First-principles data

At the DFT (LDA) level, monoclinic Zn8S6TeSe in #6 (remark: doubtful: it includes the strain energy of another functional's geometry) shows an energy relative to the composition-weighted average of Zn4S3Te and Zn4S3Se in their R3m forms of 1.328 meV per atom.